Crystal, Symmetry, Case, Method, Remark, Result
BaSrMgZnN, Pmmm, -, HSE06, -, V/N 26.1 Å³/atom
tetragonal RuZr4, "I4/m, no. 87", "(110) facet, 11.0 Å thin film", HSEsol, -, calculated energy band gap 0.00 eV
tetragonal PtCoZr4, "P4/mcc, no. 124", "(101) facet, 8.3 Å thin film", MVS, -, electron work function 3.55 eV
monoclinic Bi2RbCsS4, "C2, no. 5", -, HSE06, -, calculated energy band gap 2.60 eV
IrGaGe2, Cmcm, "(110) surface, 7.1 Å film", PBEsol, -, electron work function 4.47 eV
Zr2Zn3Sn3, Pmmm, -, PBEsol, -, V/N 19.2 Å³/atom
tetragonal Rh2ZrHf3, "P4/mmm, no. 123", "(110) facet, 9.2 Å thin film", HSE06, -, electron work function 3.81 eV
tetragonal PdMgSrSi2, "I-4m2, no. 119", "neutral Pd antisite on the Si site, periodic cell with 25 atoms", PBEsol, -, electronic density of states near the Fermi level (within about 0.4 eV) 0.400 states/eV per atom
monoclinic CrRbCl3, "C2/c, no. 15", "neutral H interstitial defect, vs. pure elements, 40 atoms/cell", r²SCAN+rVV10, not the ground state; doubtful: it includes the strain energy of another functional's geometry, E_f 0.78 eV
triclinic Zn11IrLa, "P-1, no. 2", "neutral Ir antisite on the Zn site (next to 10 Zn), periodic cell with 26 atoms", HSE12, -, electronic density of states near the Fermi level (within about 0.4 eV) 0.302 states/eV per atom
triclinic gadolinium digermanate, "P1, no. 1", "substitutional Si impurity at the Ge site (site 4 of 4), 1 out of 8", PBEsol, -, "unit cell dimension a 6.799 Å; b 6.751 Å; c-axis length 6.895 Å; doped-site bond distance d_avg, averaged over the 4 nearest neighbours 1.643 Å; lattice volume change on a per-atom basis -0.227 %"
monoclinic RuPSe, "P21/c, no. 14", -, LDA, -, calculated widest band gap in the vicinity of the Fermi level 0.238 eV; calculated electronic gap between occupied and empty levels 0.238 eV
cubic PtSrBa, "F-43m, no. 216", "(110) facet, 10.5 Å thin film", PBEsol, -, γ_surf 0.50 J m⁻²
tetragonal Al3Rh2Nb, "P4/mmm, no. 123", -, r2SCAN, -, unit cell dimension a 2.951 Å; c-axis length 9.888 Å
tetragonal Cu2Ni3Co, "P4mm, no. 99", "(110) facet, 5.2 Å thin film", r2SCAN, -, maximum spin magnetic moment on a single atom 2.091 Bohr magnetons
hexagonal Zn2CuPdBa4, "P-6m2, no. 187", "(11-20) facet, 6.7 Å thin film", PBEsol, -, electron work function 2.62 eV